| Crystal | Space group | Case | Functional | Remark | Result |
|---|---|---|---|---|---|
| ZrCo3B2 | R-3m | r2SCAN structure | r2SCAN + SOC + Boltzmann transport with a constant relaxation time | the same calculation in r2SCAN missed its lab check on Hall coefficients for a constant mean free path; so anisotropic that a polycrystal's value can lie far from the mean | ordinary RH (B ∥ a, B → 0, 295 K) 3.62 ×10⁻¹⁰ m³/C; ordinary weak-field Hall coefficient at 295 K with the field along the c axis (negative for electron-like carriers) -3.13 ×10⁻¹⁰ m³/C; ordinary Hall effect (OHE) coefficient averaged over orientations at 295 K (weak field, negative for electrons) 1.37 ×10⁻¹⁰ m³/C |
| YPdGa2 | Cmcm | structure optimized with r2SCAN, axes chosen so that b > c > a | r2SCAN + SOC + Boltzmann transport with a constant relaxation time | the same calculation in r2SCAN missed its lab check on Hall coefficients for a constant mean free path | ordinary RH (B ∥ a, B → 0, 295 K) 2.75 ×10⁻¹⁰ m³/C; ordinary RH (B ∥ b, B → 0, 295 K) 6.66 ×10⁻¹⁰ m³/C; ordinary weak-field Hall coefficient at 295 K with the field along the c axis (negative for electron-like carriers) 4.64 ×10⁻¹⁰ m³/C; ordinary Hall effect (OHE) coefficient averaged over orientations at 295 K (weak field, negative for electrons) 4.68 ×10⁻¹⁰ m³/C |
| LaRh3B2 | P6/mmm | r2SCAN structure | r2SCAN + Boltzmann transport with a constant relaxation time | this method missed its lab check on Hall coefficients for a constant mean free path; so anisotropic that a polycrystal's value can lie far from the mean | ordinary RH (B ∥ a, B → 0, 295 K) 2.29 ×10⁻¹⁰ m³/C; ordinary weak-field Hall coefficient at 295 K with the field along the c axis (negative for electron-like carriers) 8.79 ×10⁻¹⁰ m³/C; ordinary Hall effect (OHE) coefficient averaged over orientations at 295 K (weak field, negative for electrons) 4.45 ×10⁻¹⁰ m³/C |
| SrAuIn | Pnma | geometry optimized at the r²SCAN level, axis convention b < a < c | PBEsol + Boltzmann transport with a constant relaxation time | the same calculation in r2SCAN missed its lab check on Hall coefficients for a constant mean free path; the mean Hall coefficient's sign depends on the scattering that is assumed | ordinary RH (B ∥ a, B → 0, 295 K) 6.48 ×10⁻¹⁰ m³/C; ordinary RH (B ∥ b, B → 0, 295 K) -3.34 ×10⁻¹⁰ m³/C; ordinary weak-field Hall coefficient at 295 K with the field along the c axis (negative for electron-like carriers) 3.31 ×10⁻¹⁰ m³/C; ordinary Hall effect (OHE) coefficient averaged over orientations at 295 K (weak field, negative for electrons) 2.15 ×10⁻¹⁰ m³/C |
| AlB2-type zirconium boride | P6/mmm | r2SCAN-optimized geometry | PBEsol + Boltzmann transport with a constant mean free path | the same calculation in r2SCAN missed its lab check | ordinary RH (B ∥ a, B → 0, 295 K) -20.0 ×10⁻¹⁰ m³/C; ordinary weak-field Hall coefficient at 295 K with the field along the c axis (negative for electron-like carriers) -12.9 ×10⁻¹⁰ m³/C; ordinary Hall effect (OHE) coefficient averaged over orientations at 295 K (weak field, negative for electrons) -17.6 ×10⁻¹⁰ m³/C |
| PtPb | P6_3/mmc | r2SCAN-optimized geometry | PBEsol + Boltzmann transport with a constant relaxation time | the same calculation in r2SCAN missed its lab check on Hall coefficients for a constant mean free path; the mean Hall coefficient's sign depends on the scattering that is assumed | ordinary RH (B ∥ a, B → 0, 295 K) 0.199 ×10⁻¹⁰ m³/C; ordinary weak-field Hall coefficient at 295 K with the field along the c axis (negative for electron-like carriers) 0.020 ×10⁻¹⁰ m³/C; ordinary Hall effect (OHE) coefficient averaged over orientations at 295 K (weak field, negative for electrons) 0.139 ×10⁻¹⁰ m³/C |
| Y3Rh3Ga8 | Immm | r2SCAN-relaxed structure, a < b < c | r2SCAN + SOC + Boltzmann transport with a constant relaxation time | the same calculation in r2SCAN missed its lab check on Hall coefficients for a constant mean free path; the mean Hall coefficient's sign depends on the scattering that is assumed | ordinary RH (B ∥ a, B → 0, 295 K) -6.25 ×10⁻¹⁰ m³/C; ordinary RH (B ∥ b, B → 0, 295 K) -1.53 ×10⁻¹⁰ m³/C; ordinary weak-field Hall coefficient at 295 K with the field along the c axis (negative for electron-like carriers) 0.388 ×10⁻¹⁰ m³/C; ordinary Hall effect (OHE) coefficient averaged over orientations at 295 K (weak field, negative for electrons) -2.47 ×10⁻¹⁰ m³/C |
| MoP4 | C2/c | r2SCAN structure, axes a < c < b | r2SCAN + Boltzmann transport with a constant relaxation time | this method missed its lab check on Hall coefficients for a constant mean free path; its Fermi surface is small, so slight doping could change this greatly; a component's sign depends on the scattering that is assumed | ordinary Hall effect (OHE) coefficient averaged over orientations at 295 K (weak field, negative for electrons) -9.22 ×10⁻¹⁰ m³/C |
| YRhSi | Pnma | geometry optimized at the r²SCAN level, axis convention b < a < c | PBEsol + Boltzmann transport with a constant mean free path | the same calculation in r2SCAN missed its lab check | ordinary RH (B ∥ a, B → 0, 295 K) 2.39 ×10⁻¹⁰ m³/C; ordinary RH (B ∥ b, B → 0, 295 K) 2.06 ×10⁻¹⁰ m³/C; ordinary weak-field Hall coefficient at 295 K with the field along the c axis (negative for electron-like carriers) -3.04 ×10⁻¹⁰ m³/C; ordinary Hall effect (OHE) coefficient averaged over orientations at 295 K (weak field, negative for electrons) 0.471 ×10⁻¹⁰ m³/C |
| Mg2TiIr5B2 | P4/mbm | r2SCAN structure | PBEsol + Boltzmann transport with a constant mean free path | the same calculation in r2SCAN missed its lab check; the mean Hall coefficient's sign depends on the scattering that is assumed; so anisotropic that a polycrystal's value can lie far from the mean | ordinary RH (B ∥ a, B → 0, 295 K) 5.40 ×10⁻¹⁰ m³/C; ordinary weak-field Hall coefficient at 295 K with the field along the c axis (negative for electron-like carriers) -5.20 ×10⁻¹⁰ m³/C; ordinary Hall effect (OHE) coefficient averaged over orientations at 295 K (weak field, negative for electrons) 1.87 ×10⁻¹⁰ m³/C |
| Cu5Sn2S7 | C2 | structure optimized with r2SCAN, axes chosen so that a > c > b | LAK + Boltzmann transport with a constant relaxation time | the same calculation in r2SCAN missed its lab check on Hall coefficients for a constant mean free path | ordinary Hall effect (OHE) coefficient averaged over orientations at 295 K (weak field, negative for electrons) 13.7 ×10⁻¹⁰ m³/C |
| hexagonal ReB2 | P63/mmc | r2SCAN structure | r2SCAN + SOC + Boltzmann transport with a constant relaxation time | the same calculation in r2SCAN missed its lab check on Hall coefficients for a constant mean free path; the mean Hall coefficient's sign depends on the scattering that is assumed; so anisotropic that a polycrystal's value can lie far from the mean | ordinary RH (B ∥ a, B → 0, 295 K) 0.954 ×10⁻¹⁰ m³/C; ordinary weak-field Hall coefficient at 295 K with the field along the c axis (negative for electron-like carriers) -2.50 ×10⁻¹⁰ m³/C; ordinary Hall effect (OHE) coefficient averaged over orientations at 295 K (weak field, negative for electrons) -0.196 ×10⁻¹⁰ m³/C |
| TiRuSi | Pnma | geometry optimized at the r²SCAN level, axis convention b < a < c | HSE06 + Boltzmann transport with a constant relaxation time | the same calculation in r2SCAN missed its lab check on Hall coefficients for a constant mean free path; its Fermi surface is small, so slight doping could change this greatly; the mean Hall coefficient's sign depends on the scattering that is assumed | ordinary RH (B ∥ a, B → 0, 295 K) 198 ×10⁻¹⁰ m³/C; ordinary RH (B ∥ b, B → 0, 295 K) 115 ×10⁻¹⁰ m³/C; ordinary weak-field Hall coefficient at 295 K with the field along the c axis (negative for electron-like carriers) 54.4 ×10⁻¹⁰ m³/C; ordinary Hall effect (OHE) coefficient averaged over orientations at 295 K (weak field, negative for electrons) 123 ×10⁻¹⁰ m³/C |
| HfBe5 | P6/mmm | r2SCAN-optimized geometry | r2SCAN + SOC + Boltzmann transport with a constant relaxation time | the same calculation in r2SCAN missed its lab check on Hall coefficients for a constant mean free path | ordinary RH (B ∥ a, B → 0, 295 K) 6.51 ×10⁻¹⁰ m³/C; ordinary weak-field Hall coefficient at 295 K with the field along the c axis (negative for electron-like carriers) 9.84 ×10⁻¹⁰ m³/C; ordinary Hall effect (OHE) coefficient averaged over orientations at 295 K (weak field, negative for electrons) 7.62 ×10⁻¹⁰ m³/C |
| Ni5Sb2 | C2/m | r2SCAN structure, axes b < c < a | LAK + Boltzmann transport with a constant mean free path | the same calculation in r2SCAN missed its lab check; the mean Hall coefficient's sign depends on the scattering that is assumed | ordinary Hall effect (OHE) coefficient averaged over orientations at 295 K (weak field, negative for electrons) -0.123 ×10⁻¹⁰ m³/C |
| Rh3Te4 | C2/m | structure optimized with r2SCAN, axes chosen so that a > c > b | HSE06 + Boltzmann transport with a constant mean free path | the same calculation in r2SCAN missed its lab check; a component's sign depends on the scattering that is assumed | ordinary Hall effect (OHE) coefficient averaged over orientations at 295 K (weak field, negative for electrons) 3.17 ×10⁻¹⁰ m³/C |